{"formula": "CdSiN2", "sg": "Pna21, orthorhombic", "xc": "r2SCAN+rVV10", "net magnetization [μB/atom]": 0.00}
{"formula": "Ra2ZnTeO6", "sg": "R-3m, rhombohedral", "xc": "r2SCAN", "shear modulus [GPa]": 55, "Young's modulus [GPa]": 142}
{"formula": "hcp Cd", "sg": "P63/mmc", "case": "no spin", "xc": "r2SCAN", "ΔH_f [eV per atom]": 0.00, "observed": "Cd (α): formation enthalpy -0.14 kcal/mol, or -0.00607 eV/atom (298 K, relative to gamma Cd)"}
{"formula": "MgVOsIr", "sg": "P4mm, tetragonal", "xc": "r2SCAN", "remark": "the magnetic order is undecided", "largest atom-resolved magnetic moment [Bohr magnetons]": 0.42, "spontaneous magnetization [T]": 0.00, "absolute value of the spin polarization at E_F [%]": 0.00, "energy gain of the FM state over the most stable alternative spin configuration [meV per magnetic atom]": 0.0}